Computed values

Ru5Ni in No. 187, +3.6% axial strain in the [1-100] direction by LDA -> mean density of states in a window of roughly ±0.2 eV centred on EF 0.977 states/eV per atom
YGa in No. 63 by PBEsol -> mean density of states in a window of roughly ±0.2 eV centred on EF 0.858 states/eV per atom, Fermi-surface average of vF 2.977 10⁵ m/s, VRH shear modulus G 45.61 GPa, E_VRH 113.3 GPa, Voigt-Reuss-Hill Poisson ratio ν_VRH 0.242, vL (polycrystal) 4.853 km/s